Computed values

Within PET-OMAD-S (machine-learned potential), ordered In0.5Ga0.5P0.75As0.25 (P-4m2) is found to have a formation energy per atom of -0.27 eV/atom.
LaMn2Ga2 (I4/mmm) was studied in MACE-MPA-0 (machine-learned potential) (remark: not the ground state), where its formation energy per atom equals -0.31 eV/atom.
Within DFT (r2SCAN), V2Pb (I4/mmm) (in the Ta2Pb lattice) is found to have a density of states N(E) averaged over approximately E_F ± 0.2 eV of 0.827 states/eV per atom and a mean Fermi speed of 2.752 10⁵ m/s.
Within hybrid DFT (HSE06), CoPdAgIn (Pmmm) is found to have a calculated bandgap of 0.00 eV.